| compound | space group | case | theory | remark | defect formation energy [eV] |
|---|---|---|---|---|---|
| NbW₂MoS₈ | Imm2, #44 | neutral S vacancy (V_{S}) (site 2 of 4), pure-element reservoirs, 24-atom supercell | rVV10 | - | 2.78 |
| La₃Ir₄P₄ | Immm, #71 | neutral La vacancy (V_{La}) (14-fold site), pure-element reservoirs, 33-atom supercell | TM | doubtful: it includes the strain energy of another functional's geometry | 5.38 |
| FePt₃Ni₂ | Cmmm, #65 | neutral antisite Ni on the Pt sublattice (Ni_{Pt}) (next to 2 Fe, 6 Ni and 4 Pt), pure-element reservoirs, 36-atom supercell | r²SCAN | - | 0.38 |
| ScIrCoIn | F-43m | neutral Sc-on-In antisite, 32-atom cell, from the pure elements | r2SCAN+SOC | - | -1.00 |
| Ca₂ZnO₃ | Immm, #71 | neutral antisite Ca on the Zn sublattice (Ca_{Zn}), pure-element reservoirs, 30-atom supercell | r²SCAN | - | -3.45 |
| MgY₃Sc₃Se₈ | R3̄m, #166 | neutral Se vacancy (V_{Se}) (6-fold site), pure-element reservoirs, 30-atom supercell | BEEF-vdW | doubtful: it includes the strain energy of another functional's geometry | 3.69 |
| Na₂Li₂ZrO₄ | C2/m, #12 | neutral native Li interstitial (Liᵢ), pure-element reservoirs, 27-atom supercell | r²SCAN | - | 1.62 |
| Ru₂CoCu₂Al₅ | P4mm, #99 | neutral antisite Co on the Cu sublattice (Co_{Cu}) (next to 8 Al, 5 Cu and 1 Ru), pure-element reservoirs, 40-atom supercell | PET-OMat-S (machine-learned potential) | - | -0.47 |